Calculated properties

Cu₂ZnIn₂S₅ (Cm, monoclinic), conduction electrons by r²SCAN with spin–orbit coupling (remark: The undoped crystal's own electrons and holes change the coefficient by 10 μV/K or more up to 10¹⁸ per cm³ at 600 K and up to 10¹⁹ at 900 K, and the second set's often at heavier doping and lower temperature too. Those values hang on the gap, and on giving electrons and holes the same relaxation time. r2SCAN usually makes a gap too narrow. HSE06 gives these bands a gap of 1.17 eV) => Seebeck coefficient at 600 K (doping 1e+18 per cm³) -222 μV/K, Seebeck coefficient at 600 K (doping 1e+19 per cm³) -147 μV/K, Seebeck coefficient at 600 K (doping 1e+20 per cm³) -53 μV/K
Se2O5 (P21/c), holes by r²SCAN with spin–orbit coupling => Seebeck coefficient at 600 K (doping 1e+18 per cm³) 735 μV/K, Seebeck coefficient at 600 K (doping 1e+19 per cm³) 537 μV/K, Seebeck coefficient at 600 K (doping 1e+20 per cm³) 340 μV/K, Seebeck coefficient at 600 K (doping 1e+21 per cm³) 154 μV/K